layer of atomically adsorbed P on θ-CuAl2(101) terminated by both Al and Cu, in-plane cell area 1.41 nm² / RPBE//rev-vdW-DF2 (remark: not checked against measurements) / mean reaction energy per adsorbate for forming the adlayer from PH3(g) and H2(g), at 0.7 nm⁻²: -0.47 eV / mean reaction energy per adsorbate for forming the adlayer from PH3(g) and H2(g), at 2.1 nm⁻²: -0.61 eV / mean reaction energy per adsorbate for forming the adlayer from PH3(g) and H2(g), at 4.3 nm⁻²: -0.62 eV
adlayer of acac on Ir(100), 1.19 nm² cell, acac: acetylacetonate / RPBE//rev-vdW-DF2 (remark: not checked against measurements; at best metastable in rev-vdW-DF2; lies above a mixture of thinner and denser layers in rev-vdW-DF2) / average formation energy ΔE_form per adsorbed species at 4.2 adsorbates/nm², with gaseous CH4, H2O and H2 as references: 7.35 eV
adlayer of CuCp on Al/Cu-terminated η2-CuAl(001) (axes b < c < a), in-plane cell area 1.23 nm² / rev-vdW-DF2 (remark: not checked against measurements) / E_form per adsorbate (mean, 0.8 nm⁻², reference states Cu(s), CH4(g), H2(g)): 5.27 eV / E_form per adsorbate (mean, 1.6 nm⁻², reference states Cu(s), CH4(g), H2(g)): 5.21 eV / E_form per adsorbate (mean, 2.4 nm⁻², reference states Cu(s), CH4(g), H2(g)): 5.22 eV / E_form per adsorbate (mean, 3.2 nm⁻², reference states Cu(s), CH4(g), H2(g)): 5.24 eV / E_form per adsorbate (mean, 4.1 nm⁻², reference states Cu(s), CH4(g), H2(g)): 5.65 eV / E_form per adsorbate (mean, 4.9 nm⁻², reference states Cu(s), CH4(g), H2(g)): 5.87 eV
adlayer of ZrCp on Al-terminated D023-ZrAl3(110), in-plane cell area 2.45 nm² / RPBE//rev-vdW-DF2 (remark: not checked against measurements) / E_form per adsorbate (mean, 3.7 nm⁻², reference states Zr(s), CH4(g), H2(g)): 5.30 eV / E_form per adsorbate (mean, 4.1 nm⁻², reference states Zr(s), CH4(g), H2(g)): 5.59 eV